Simulation summary

Task: estimate the DFT (r2SCAN) result for ordered Cu<sub>2</sub>Se<sub>2.5</sub>S<sub>0.5</sub> in Pmmn, No. 59.
Answer: density 5.86 g/cm³, energy above competing phases 71 meV/atom, cohesive energy 3.23 eV/atom and states at Fermi level 0.64 per eV per atom

Q: What does r2SCAN+rVV10 give for Os<sub>3</sub>P<sub>3</sub>Te<sub>2</sub>Se in P2<sub>1</sub>/c, No. 14?
A: The bulk modulus is 168 GPa.

Task: estimate the an optimally tuned hybrid with spin-orbit coupling result for BaSrPH in P2<sub>1</sub>/c, No. 14.
Answer: calculated band gap 2.2 eV

Q: What does r2SCAN+rVV10 give for La<sub>4</sub>BiPdSe<sub>3</sub> in R3m, No. 160?
A: The density is 7.07 g/cm³, the energy above competing phases is 180 meV/atom, the cohesive energy is 5.26 eV/atom and the states at Fermi level is 0.47 per eV per atom.

Task: estimate the a fit to the RPA's screening (on r2SCAN's bands) result for CuBe<sub>2</sub>GaSe<sub>4</sub> in I-4, No. 82.
Answer: inverse range of the screening 1.26 Å⁻¹

Task: estimate the hybrid DFT (HSE06) result for LiGa2Al4SnAs7 in R3m.
Answer: calculated band gap 1.6 eV

Q: What does DFT (r2SCAN) give for VB2AsO8 in P-4?
A: The volume is 12 Å³/atom.

Task: estimate the DFT (r2SCAN) result for TiSnO<sub>3</sub> in I4, No. 79.
Answer: volume 15 Å³/atom

Q: What does DFT (r2SCAN) give for Ir<sub>4</sub>Pt<sub>4</sub>BeSi<sub>3</sub> in P-43m, No. 215?
A: The volume is 15 Å³/atom.

Task: estimate the DFT (r2SCAN) result for 2H-NbSe<sub>2</sub> in P6<sub>3</sub>/mmc, No. 194.
Answer: calculated band gap 0.0 eV
In experiments on it, the band gap is 0 eV (2H, a metal, no gap).

Q: What does r2SCAN, with independent particles give for InGa₂AlBi₂Sb₂ in Fmm2?
A: The film's extinction coefficient k at 365 nm is 2.71 and the film's refractive index n at 365 nm is 3.92.

Q: What does r2SCAN+rVV10 give for Ni<sub>3</sub>GaTe<sub>2</sub> in P6<sub>3</sub>/mmc, No. 194?
A: The density is 8.49 g/cm³, the energy above competing phases is 87 meV/atom, the cohesive energy is 4.02 eV/atom and the states at Fermi level is 0.52 per eV per atom.